{"formula": "gaseous Si(CF3)Cl", "case": "name: chloro(trifluoromethyl)silicon", "xc": "CCSD(T)//ωB97X-D3(BJ)", "adiabatic electron affinity [eV]": 1.76}
{"formula": "gaseous C4H2F3 (SMILES F[C]1C=CC1(F)F)", "xc": "ωB97M-V//ωB97X-D3(BJ)", "remark": "not checked against measurements", "adiabatic electron affinity [eV]": 1.12}
{"formula": "gaseous CNMe", "case": "name: methyl isocyanide", "xc": "ωB97M-V//ωB97X-D3(BJ)", "remark": "not checked against measurements; the ion is at best metastable; a dipole-bound anion wouldn't show in this basis", "adiabatic electron affinity (anion is a weakly bound complex of fragments) [eV]": -0.23}
{"formula": "gaseous MnCp2", "case": "name: bis(cyclopentadienyl)manganese", "xc": "r²SCAN-D4//ωB97X-D3(BJ)", "remark": "not checked against measurements; the double hybrid and the other functionals disagree; a ground state's spin is unsure", "adiabatic electron affinity [eV]": 0.72}
{"formula": "gaseous Si(SiMe3)Cl3", "case": "name: trichloro(trimethylsilyl)silane", "xc": "B2GP-PLYP-D3(BJ)//ωB97X-D3(BJ)", "remark": "not checked against measurements", "adiabatic electron affinity [eV]": 0.37, "vertical photodetachment energy of the anion [eV]": 2.53}
{"formula": "gaseous ZrCp(OH)3", "case": "name: (cyclopentadienyl)trihydroxozirconium", "xc": "B2GP-PLYP-D3(BJ)//ωB97X-D3(BJ)", "remark": "not checked against measurements; the ion is at best metastable", "adiabatic electron affinity [eV]": -0.50, "vertical photodetachment energy of the anion [eV]": 0.77}
{"formula": "gaseous (CH3)2CSH", "xc": "ωB97M-V//ωB97X-D3(BJ)", "remark": "not checked against measurements", "adiabatic electron affinity [eV]": 0.57}
{"formula": "gaseous H3PO4", "case": "name: phosphoric acid", "xc": "B2GP-PLYP-D3(BJ)//ωB97X-D3(BJ)", "remark": "not checked against measurements; the ion is at best metastable", "adiabatic electron affinity [eV]": -0.04, "vertical photodetachment energy of the anion [eV]": 0.49}
{"formula": "gaseous Ir(C2H4)", "case": "name: (ethylene)iridium", "xc": "r²SCAN-D4//ωB97X-D3(BJ)", "remark": "not checked against measurements; a ground state's spin is unsure", "adiabatic electron affinity [eV]": 0.76, "vertical photodetachment energy of the anion [eV]": 0.75}
{"formula": "gaseous GaH2(NHtBu)", "case": "name: (tert-butylamido)dihydridogallium", "xc": "ωB97M-V//ωB97X-D3(BJ)", "remark": "not checked against measurements; the ion is at best metastable", "adiabatic electron affinity [eV]": -0.09, "vertical photodetachment energy of the anion [eV]": 0.71}
{"formula": "gaseous CoBr", "case": "name: cobalt monobromide", "xc": "ωB97M-V//ωB97X-D3(BJ)", "remark": "not checked against measurements; a ground state's spin is unsure", "adiabatic electron affinity [eV]": 1.37, "vertical photodetachment energy of the anion [eV]": 1.52}
{"formula": "gaseous NHEt", "case": "name: ethylaminyl radical", "xc": "B2GP-PLYP-D3(BJ)//ωB97X-D3(BJ)", "adiabatic electron affinity [eV]": 0.51}
{"formula": "gaseous SiF3(OCH2CF3)", "case": "name: trifluoro(2,2,2-trifluoroethoxy)silane", "xc": "PBE0-D3(BJ)//ωB97X-D3(BJ)", "remark": "not checked against measurements; the ion is at best metastable", "adiabatic electron affinity [eV]": -0.11, "vertical photodetachment energy of the anion [eV]": 2.56}
{"formula": "gaseous Ir(MeCp)(C2H4)2", "case": "name: bis(ethylene)(methylcyclopentadienyl)iridium", "xc": "ωB97M-V//ωB97X-D3(BJ)", "remark": "not checked against measurements; the ion is at best metastable", "adiabatic electron affinity [eV]": -0.64, "vertical photodetachment energy of the anion [eV]": 0.36}
{"formula": "gaseous CF3CH2", "case": "name: 2,2,2-trifluoroethyl radical", "xc": "ωB97M-V//ωB97X-D3(BJ)", "adiabatic electron affinity [eV]": 1.49}
{"formula": "gaseous SiF3(NH2)", "case": "name: aminotrifluorosilane", "xc": "r²SCAN-D4//ωB97X-D3(BJ)", "remark": "not checked against measurements; the ion is at best metastable; a dipole-bound anion wouldn't show in this basis", "adiabatic electron affinity [eV]": -0.65}